## an O vacancy with added H near the interface of amorphous SiO2 on β-Ga2O3(-201), 1.0 Å into the β-Ga2O3 from interface 1
HISS results
remark: one site in one model; not checked against measurements
hydrogen binding energy (positive when bound, relative to the free atom) for a charge-conserving reaction at q = +1: 3.93 eV
binding energy (positive if bound) relative to a free H atom (Fermi level at the CBM of β-Ga2O3): 2.79 eV

## Ir in Fm-3m, Cu solute atom at the (111) surface, unreconstructed, with the B step (close-packed, with a triangular microfacet), on the vicinal (332) surface with terraces 12.5 Å wide, one Cu per 8.1 Å of step, with Cu as an adatom on the terrace, in an hcp hollow
DFT-PBEsol results
z − z(unrelaxed terrace): 1.84 Å
d_min(Cu-Ir): 2.49 Å

## AlN(10-10), with one F on each top Al and one H on each top N, N atom (bonded to 2 C and Hf; one of 3 alike) of intact adsorbed Hf(NMe2)4, coverage 1.08 per nm²
HSE06 ΔSCF on r2SCAN+rVV10 geometries results
remark: not checked against measurements
shift of the nitrogen 1s binding energy from that of nitrogen bonded to 2 C and one Hf in tetrakis(dimethylamino)hafnium vapour: 0.64 eV

## non-crystalline In–Ga–Zn oxide with [In]:[Ga]:[Zn] = 5:1:6, In atom (bonded to 5 O and 1 H; to 5 O without the defect; 2.27 Å from the defect) at interstitial H (charge -1; as H on metal; nearest metals Zn at 1.7 Å, Zn at 1.9 Å, In at 2.3 Å, Zn at 2.5 Å and Zn at 3.1 Å)
DFT-r2SCAN results
remark: such values missed their lab check, which had only other elements; a learned potential made the glass; usually not the lowest form at this charge; includes a lasting rearrangement of the glass
indium-115 quadrupolar coupling C_Q: 272 MHz
electric field gradient asymmetry parameter: 0.36